* dissociation of adsorbed Mo(OH) into Mo* and OH* on Mo(110): harmonic transition-state theory on optB88-vdW//rev-vdW-DF2 (remark: the same calculation in rev-vdW-DF2 missed its lab check on barriers) log10 of the forward rate constant in s⁻¹ (200 °C) 9.9, log10 of the forward rate constant in s⁻¹ (300 °C) 10.4, log10 of the forward rate constant in s⁻¹ (400 °C) 10.8, log10 of the backward rate constant in s⁻¹ (300 °C, per site at unit coverages) 7.3